Task: estimate the SOGGA result for neutral interstitial hydrogen in Cd2MgSe2Te (space group No. 156) (24-site supercell).
Answer: theoretical widest band gap in the vicinity of the Fermi level 0.349 eV and theoretical energy gap between occupied and unoccupied states 0.000 eV